DFT results

Calculations on YPdSb2 (space group P4/nmm, no. 129) with HSE12 yield a calculated bandgap energy of 0.0 eV.

With PBEsol+DMFT, we obtain for Hf3Pd2Al3 (space group P-62m, no. 189) a max. long-lived d moment (PM state) of 0.019 μB, a largest instantaneous d-electron local moment of 0.845 μB and a quasiparticle mass enhancement of 1.006.

With r2SCAN, we obtain for Pb2ZrHfO6 (space group P4mm) an enthalpy of formation of -2.8 eV/atom.

With SevenNet-0 (machine-learned potential), we obtain for Sc3AsSeS (space group Imm2, no. 44) ((001) plane strained biaxially by -1%) an energy difference ΔE with respect to the unstrained lattice of 1.493 meV atom⁻¹ and an average in-plane normal stress (+ tensile, − compressive) of -1.222 GPa.